* the CsCl-type RuSi(110) / 7 atomic planes of N-terminated rock-salt TiN(111) / CsCl-type RuSi(110) junction, listed from the bottom up, matched at 7:11:7 surface cells, strained by up to 2.6%, each crystal's close-packed rows turned from the last one's by 17° then 17°: RPBE (remark: the same calculation in r2SCAN missed its lab check; an idealized interface) work of adhesion (between the lower RuSi and the TiN) 0.96 J/m², work of adhesion, TiN and upper RuSi 0.98 J/m²
* bare Cu(111), ordered monolayer of the amine C18H39N (R-NH2 → RNH2*, R = octadecyl): BEEF-vdW on rev-vdW-DF2 geometries (remark: not checked against measurements; a small difference, which magnifies errors) ΔE_rxn per additional molecule for a coverage change from 3.64 to 4.55 nm⁻² (exothermic if negative) -2.2 eV, ΔE_rxn per additional molecule for a coverage change from 4.55 to 5.21 nm⁻² (exothermic if negative) -1.1 eV
* gas-phase ligand exchange Cu(dmap)2 + SiH2Cl2 → Cu(dmap)Cl + SiH2ClOCH(CH2N(CH3)2)(CH3), dmap: 1-dimethylamino-2-propoxide: PW6B95-D3(BJ)//ωB97X-D3(BJ) (remark: not checked against measurements) H(products) − H(reactants) at 298 K -40.4 kJ/mol
* a shorted capacitor of polar (Pca21) ZrO2 (001) between Cu(111) electrodes, 8 cation planes thick, fcc Cu strained to fit the film, abrupt single-domain model, polarization counted from cubic fluorite, at the interface that the polarization points toward: r2SCAN+rVV10 (remark: not checked against measurements; the film reconstructed here) film–electrode spacing, measured from the outermost cations to the first electrode plane 2.58 Å, buckling of the first electrode layer 0.46 Å, areal charge density σ of the nearer electrode half from Bader analysis -1.88 e/nm², average net charge on the film's outermost oxygen atoms from Bader analysis -1.28 e, maximum height of the film's O atoms above its outermost cation plane 0.46 Å
* non-crystalline Si3N4 with 4.3 surface NH2 and 4.3 surface NH per square nanometer, (1-ethyl-1,4-cyclohexadiene)(ethylbenzene)ruthenium adsorbed on a full inhibitor layer of acetic acid (bound by AcOH + NH2* → C2H3O2* + NH3; 4.3 per nm²), 1.16 nm² cell, gas at 10 Pa: transition-state theory on rev-vdW-DF2//r2SCAN+rVV10 (remark: not checked against measurements; crowded by its periodic images; one patch of a glass that a learned potential made; the slab has a lower form; with estimated vibrations) common logarithm of the fraction of sites occupied by the intact molecule at equilibrium at 250 °C, disregarding reactions -8.0
* 4H-SiC [P6_3mc, No. 186], B interstitial, net spin 0 μB at charge +1 and 1 μB at charge 0, in a metastable form at charge +1: HISS (remark: one charge is never the lowest (negative U); this method missed its lab check) (+1/0) donor level above the valence band 2.27 eV, (+1/0) donor level below the conduction band 1.41 eV
* Sb substituting for Si at the Σ9 (221)[1-10] symmetric tilt grain boundary in fluorite CoSi2, most stable site, one solute atom per 1.27 nm²: r²SCAN solute-to-nearest-Co distance for the Sb solute 2.45 Å, solute-to-nearest-Si distance for the Sb solute 2.71 Å, net atomic charge of the Sb solute (Bader) 0.36 e, atomic volume of the Sb solute (Voronoi) 16.5 Å3
* theta-Al2O3, complex formed by a vacancy on the Al sublattice and a vacancy on the O sublattice, charge +2, spin 3/2, on the Al site with 4 O at a mean 1.77 Å and the O site with 3 Al at a mean 1.83 Å, about Cs symmetry, nucleus: O with 2 Al at 1.90 to 1.91 Å, with the most spin: HSE (remark: the ground state is unsure) p contribution to the site's PAW-sphere spin magnetisation 0.721 electrons
* H-covered Si(100)-p(2×1) with all dimers doubly occupied (one H per dimer Si), C atom (in C6H10; bonded to 2 C, and to Si of the surface; one of 2 alike) of reacted 3-hexyne (inserted into a surface Si-Si bond), coverage 0.85 per nm²: r2SCAN+rVV10 (remark: other products may be lower) C-C bond length (min) 1.35 Å, length of the longest carbon–carbon bond 1.52 Å, distance from adsorbate C to the bonded surface Si atom 1.89 Å, height z (z = 0 at the top heavy atom of the adsorbate-free surface) 1.6 Å
* P* on Al-terminated γ-TiAl(110): RPBE//rev-vdW-DF2 (remark: the same calculation in rev-vdW-DF2 missed its lab check) ΔE_form (ref. PH3(g) and H2(g)) -1.12 eV
* alpha-quartz SiO2 [P3_221, No. 154], complex formed by a N-on-O substitution and a Cu interstitial, charge +1, spin 1/2, about C1 symmetry, nucleus: O with 2 Si at 1.64 to 1.67 Å and 1 Cu at 2.20 Å, 2.2 Å from the atom with the most spin: r2SCAN on HSE06 geometries (remark: the sign means little, as η is near 1) ¹⁷O C_Q -4.50 MHz
* gas-phase EI fragmentation TeO2Cl + e⁻ → [TeOCl]⁺ + O + 2e⁻: CCSD(T)//ωB97X-D3(BJ) (remark: not checked against measurements) E_th (thermochemical, 0 K) 11.36 eV
* a-Ga2O3, O atom (neighbours Ga at 1.83 Å (which has 4 O), Ga at 1.93 Å (4 O), Ga at 2.02 Å (5 O); 2.38 Å from the defect) at an O vacancy (charge 0; the missing O was bonded to 4 Ga; nearest metals Ga at 1.4 Å, Ga at 2.0 Å, Ga at 2.1 Å, Ga at 2.2 Å and Ga at 3.4 Å): r²SCAN (remark: not checked against measurements; a learned potential made the glass; with the core hole its sign may differ) initial-state O 1s core-level binding energy shift relative to the O average in the defect-free film 0.36 eV, initial-state ΔBE(O 1s) vs. the same atom without the defect 0.52 eV
* clean monoclinic ZrO2(-111) surface, surface Zr atom (bonded to 6 O and 2 H, and to B of the adsorbate; 1.3 Å below the adsorbate-free surface's top heavy atom) beside reacted B2H6 (rearranged), coverage 0.75 per nm²: PBEsol ΔSCF on r2SCAN+rVV10 geometries (remark: its lab check passed, but had no case like this; its calibration, in a metal, may not carry over; other products may be lower; less sure for a transition metal in a compound) Zr 3d5/2 binding energy (referenced to the vacuum level of the adsorbate-free surface, calibrated to one measured line) 186.46 eV
* the gas-phase dissociation Mg(vinyl)Cl → Mg(vinyl) + Cl: PBE0-D3(BJ)//ωB97X-D3(BJ) (remark: not checked against measurements) bond cleavage energy at 0 K 4.74 eV
* O vacancy near the interface of SiO2 on the polar faces of 4H-SiC, 3.8 Å into the amorphous SiO2 from interface 2, the C face, (000-1), of 4H-SiC against SiO2, at a site bonded to 2 Si: r²SCAN (remark: one site in one model; a metastable level in HSE06; the same calculation in HSE06 missed its lab check) ε(+2/+1) − E_VBM, 4H-SiC 1.55 eV, ε(+1/0) − E_VBM, 4H-SiC 0.34 eV
* gas-phase dissociative ionization e⁻ + InBr3(py) → InBr2(py) + Br⁺ + 2 e⁻, py: pyridine: B2GP-PLYP-D3(BJ)//ωB97X-D3(BJ) (remark: not checked against measurements) E_th (thermochemical, 0 K) 15.17 eV
* silicon dangling bond with three oxygen back bonds near the interface between SiO2 and Si(110) (model 2), 3.5 Å into the amorphous SiO2 from interface 1, total charge 0, reaction: Si• + H2 → Si-H + H: HISS (remark: one path at one site in one model; the same calculation in HSE06 missed its lab check) ΔE_IS vs. DB⁰ + H2(g) 0.10 eV, energy at the top of the minimum-energy path relative to the unreacted neutral dangling bond and isolated H2 0.73 eV, formation energy of the final state from the neutral dangling bond and gas-phase H2 0.39 eV, asymptotic reaction energy (separated reactants to separated products) 0.33 eV
* SiH2I(a) → SiH2(a) + I(a) on the Si-terminated (10-12) face of TaSi2: rev-vdW-DF2 (remark: not checked against measurements; the surface itself rearranges) reaction energy for separately adsorbed reactants and products -0.73 eV
* an O vacancy near the interface of amorphous Al2O3 on amorphous InGa3Zn2O8, 3.0 Å into the amorphous Al2O3 from interface 1, at a site bonded to 3 Al, Fermi level at the VBM of amorphous InGa3Zn2O8, against O2 molecules: r²SCAN (remark: one site in one model; a nearby site is lower; a lower state of another sort isn't counted; a lower structure may be missing; not checked against measurements) E_f (q = +2) 2.00 eV
* RuAl [Pm-3m, No. 221], freestanding (100) thin film (t = 1.04 nm), 7 atomic layers, both faces Al-terminated, with 5.6 N atoms/nm² adsorbed in an ordered layer on the top face, 300 K, current along [010]: r²SCAN (remark: not checked against measurements) ballistic conductance per unit width G/W 7.56 G₀/nm, Sharvin conductance per unit cross section G_Sh/A 0.561 ×10¹⁵ S/m², (G_bal/A)/(G_bal/A)_bulk 0.443, relative conductivity σ/σ_bulk (constant-τ approximation, same τ for both) 0.477, G_bal/G_bal,clean along the same crystal direction 0.742
* AlBrCl3(a) → AlCl3(a) + Br(a) on the Al-terminated (110) face of Al3Ta: harmonic transition-state theory on RPBE//rev-vdW-DF2 log10 k_fwd (s⁻¹) at 200 °C 12.1, log10 k_fwd (s⁻¹) at 300 °C 12.1, log10 k_fwd (s⁻¹) at 400 °C 12.1, log10 of the backward rate constant in site⁻¹ s⁻¹ at 300 °C and unit coverages 7.7
* gas-phase reaction SiH2Cl2 + NH3 → SiHCl2(NH2) + H2: PBE0-D3(BJ) molar enthalpy of reaction, Δ_rH_m, at 298 K -55.1 kJ/mol, ΔS(298 K, 1 bar) for the reaction -15 J/(mol K)
* amorphous In-Zn oxide (In:Zn = 2:1), In atom (neighbours O at 2.08, 2.11 and 2.14 Å; nearest metal In at 3.39 Å; 2.0 Å from the defect) with the most spin in its sphere at an O vacancy (charge +1; the missing O was bonded to 3 In; nearest metals In at 2.0 Å, In at 2.1 Å, In at 2.9 Å, In at 3.2 Å and In at 3.7 Å): r²SCAN (remark: not checked against measurements; a learned potential made the glass; it may ionize in a larger cell; this method's Ga and In couplings were 30 to 70% too small in two measured radicals; the isotropic part lacks core polarization; this form is never the stable one in HSE06) Fermi contact term for ¹¹⁵In 3698 MHz, ¹¹⁵In A-tensor principal value (smallest by absolute value) 3638 MHz, A_mid(¹¹⁵In) (hyperfine principal value of intermediate magnitude) 3642 MHz, ¹¹⁵In hyperfine coupling tensor principal component (largest in magnitude) 3814 MHz